First-principles data

KCu2TaSe4 (Ama2, #40) by r²SCAN+rVV10 -> shear elastic modulus 12 GPa, Young's modulus E 32 GPa